DFT results

Calculations on the etch step (*Si)SiBr3 + HBr(g) → *SiH + SiBr4(g) (HBr breaking the last Si-Si back bond; once the site has reacted with 2 HBr) on dimerized Si(100)-(2×1) with one terminal Si-H bond per dimer atom (1.18 nm² supercell) with r2SCAN+rVV10 (remark: this method missed its lab check on barriers; a lower path may exist; may include the relief of strain in an etched pit) yield a reverse barrier (from the adsorbed products) of 2.98 eV.